Calculated properties

HSE gives ZrOF₂ (zirconyl fluoride) (space group Pca2₁, no. 29) a computed direct gap Eg^dir of 6.05 eV and a computed band gap with SOC of 5.94 eV.
r2SCAN+rVV10 predicts that C₁₇H₁₄CuN₃S (space group P-1, no. 2) has an average volume per atom of 10 Å³ per atom.
r2SCAN+U gives K₂FeNp₃O₁₂ (space group P-1, no. 2) an electric field gradient Vzz at K of -0.57 ×10²¹ V/m², an EFG asymmetry (K) of 0.85, a K quadrupolar coupling constant CQ (absolute value) of 0.826 MHz, a maximum potassium nuclear quadrupole resonance (NQR) frequency of 0.460 MHz, an electric field gradient Vzz at Fe of 3.30 ×10²¹ V/m² and an EFG asymmetry (Fe) of 0.49.
r²SCAN predicts that Pd₄GeSe₈ (space group R-3m, no. 166) has an Im ε_inter at ħω = 0.5 eV of 30, an Im ε_inter at ħω = 0.75 eV of 22, an Im ε_inter at ħω = 1 eV of 20, an Im ε_inter at ħω = 1.25 eV of 23, an Im ε_inter at ħω = 1.5 eV of 27 and an Im ε_inter at ħω = 2 eV of 22.
r2SCAN+U predicts that inverse spinel nickel gallate (space group Imma, no. 74) has a number of electrons in occupied 3d states per Ni atom of 8.1, a mean energy of the filled nickel 3d states measured from the valence band edge of -3.12 eV, a number of electrons in occupied 4s states per Ga atom of 0.5, a mean energy of the filled gallium 4s states measured from the valence band edge of -6.13 eV, a number of electrons in occupied 4p states per Ga atom of 0.7 and a mean energy of the filled gallium 4p states measured from the valence band edge of -4.13 eV.
r²SCAN predicts that NiRhCuGe (space group F-43m, no. 216) has a closest Ni–Cu contact distance of 2.52 Å, a closest Ni–Ge contact distance of 2.52 Å and a closest Rh–Cu contact distance of 2.52 Å.
HSE gives BaSn2Te3 (space group C2/c) a computed direct gap Eg^dir of 1.27 eV, a computed band gap with SOC of 1.13 eV and a computed lowest direct bandgap including spin-orbit interaction of 1.13 eV.
r²SCAN gives Cr₄RhIr₇ (space group P-1, no. 2) a density of states at the Fermi level with spin-orbit coupling of 0.79 per eV per atom and a cohesive energy Ec including the spin-orbit interaction of 5.49 eV per atom.
r2SCAN shifted to the HSE06 gap predicts that LiPSe2 (space group Cc) has a computed absorption threshold measured from the band-gap energy of 0.14 eV, a direct absorption onset at α = 10 μm⁻¹ of 2.21 eV, an α at 589 nm (direct transitions only) of 6.9 per μm and an ideal PCE at 0.5 μm absorber thickness (direct transitions only) of 25.0 %.
r²SCAN predicts that ScHfInGa (space group P4mm, no. 99) has a formation enthalpy of -0.5 eV per atom.
r2SCAN+U gives SrCoNpO5 (space group C2/c) a μ_0M_s of 0.38 T.
r²SCAN gives Sr2MgIn (space group Fm-3m) an Im ε_inter at ħω = 0.5 eV of 51, an Im ε_inter at ħω = 0.75 eV of 30, an Im ε_inter at ħω = 1 eV of 16, an Im ε_inter at ħω = 1.25 eV of 14, an Im ε_inter at ħω = 1.5 eV of 16 and an Im ε_inter at ħω = 2 eV of 17.
r²SCAN predicts that ScHfNiPt (space group F-43m, no. 216) has a wavelength of the reflectance dip of 400 nm and a reflectance at the dip of 33 %.
r²SCAN gives ordered NiGa₀.₅Al₀.₅ (space group P4/mmm, no. 123) a number of electrons in occupied 3p states per Al atom of 2.4 and an EF-referenced center of mass of the occupied Al 3p partial DOS of -4.67 eV.
r2SCAN+rVV10 shifted to the HSE06 gap predicts that La₄Bi₂S₉ (space group Pnma, no. 62) has a RI (long-wavelength limit) of 2.90, a high-frequency dielectric constant of 8.39, an index of refraction n for 589 nm light of 3.24, a birefringence Δn at long wavelengths of 0.065, a birefringence (λ = 589 nm) of 0.119 and a direct absorption onset at α = 1 μm⁻¹ of 2.27 eV.
r2SCAN+rVV10 predicts that Rb₂TlHgCl₅ (space group Cmcm, no. 63) has a mean energy of the filled mercury 5d states measured from the valence band edge of -5.88 eV, a number of electrons in occupied 3p states per Cl atom of 5.6 and a mean energy of the filled chlorine 3p states measured from the valence band edge of -2.19 eV.
r²SCAN gives Sc₄CoZn (space group F-43m, no. 216) a formation enthalpy of -0.2 eV per atom.
r²SCAN predicts that Sr3GaAlSn2 (space group Imm2) has a R(450 nm) of 48 %, a R(550 nm) of 46 %, a R(633 nm) of 43 % and a R(650 nm) of 43 %.
r2SCAN+rVV10 predicts that BaSb₂F₁₂ (barium hexafluoroantimonate) (space group P-1, no. 2) has an electric field gradient Vzz at Ba of -3.70 ×10²¹ V/m², an EFG asymmetry (Ba) of 0.79, a Ba quadrupolar coupling constant CQ (absolute value) of 21.1 MHz, a maximum barium nuclear quadrupole resonance (NQR) frequency of 11.6 MHz, an electric field gradient Vzz at Sb of 2.92 ×10²¹ V/m² and an EFG asymmetry (Sb) of 0.87.
r2SCAN+U predicts that NiCoGaO₄ (space group P4₁22, no. 91) has an electron effective mass for density of states calculations of 1.5 m₀, a conduction band effective density of states Nc at room temperature of 4.7e+19 cm^-3, a splitting between the lowest CB and the next like-spin CB of 0.00 eV, a hole effective mass of 4.0 m₀, a valence band DOS mass of 6.1 m₀ and an effective DOS Nv (T = 300 K) of 3.8e+20 cm^-3.
r2SCAN+rVV10 predicts that C14H12N4O5 (space group P-1) has a formation enthalpy of -0.1 eV per atom.
r²SCAN gives LiNiGa (space group P6₃/mmc, no. 194) a L* (CIELAB colour) of 80, a colour parameter a* of 5, a color parameter b* of 11 and a C*ab of 12.
r²SCAN predicts that CaPt₂Al₃ (space group P6/mmm, no. 191) has an Im ε_inter at ħω = 3 eV of 6.8 and an Im ε_inter at ħω = 5 eV of 6.2.
r2SCAN+U predicts that BaV₁₀O₁₇ (space group C2/c, no. 15) has a computed direct gap Eg^dir of 0.85 eV.
As measured, BeS (F-43m) has a bulk modulus of 105 GPa. r²SCAN gives BeS (beryllium sulfide) (space group R3m, no. 160) a band gap pressure coefficient of -22.4 meV/GPa, a computed bandgap volume deformation potential αV of 2.18 eV, a computed change in the smallest direct energy gap per unit volumetric strain of 0.74 eV and a hydrostatic bulk modulus of 97.5 GPa.
r²SCAN gives Sc₃Ru₂Sn (space group P4/mmm, no. 123) a mean Bader basin volume V_Bader of Sc of 10.7 Å3, a mean Bader basin volume V_Bader of Ru of 24.4 Å3 and a mean Bader basin volume V_Bader of Sn of 28.3 Å3.
r²SCAN gives MnFe4Ru (space group F-43m) a plasma frequency of 3.46 eV, an rms band velocity at the Fermi level of 2.79 ×10⁵ m/s, a ρλ of 12.7 ×10⁻¹⁶ Ω m² and a current spin polarization of -23 %.
r²SCAN predicts that Yb₄Si₂O₇S₃ (space group I4₁/amd, no. 141) has an abs(m_spin) on Yb (SOC) of 0.62 μ_B and a net μ_spin (SOC) of 3.49 μB per formula unit.
r²SCAN predicts that Sc₆RhIr₅ (space group Cmmm, no. 65) has a plasma frequency of 3.36 eV, an rms band velocity at the Fermi level of 5.78 ×10⁵ m/s, a ρλ of 28.5 ×10⁻¹⁶ Ω m², a plasma frequency along the direction where it is lowest of 3.26 eV, a maximum plasma frequency of 3.49 eV and a ρ × λ (best axis) of 27.9 ×10⁻¹⁶ Ω m².
r²SCAN gives U2Ga3Al (space group P63/mmc) a formation enthalpy of -0.3 eV per atom.
r²SCAN gives Sr₂Pd₃Si₂ (space group C2/m, no. 12) a DOS(EF) of 0.23 per eV per atom.
r2SCAN+rVV10 shifted to the HSE06 gap predicts that TlGaI₄ (space group P2₁/c, no. 14) has a RI at 589 nm (42° from the c axis) of 2.25, a refractive index along the b axis at 589 nm of 2.26 and a refractive index at 589 nm in a direction 35° from the a axis of 2.28.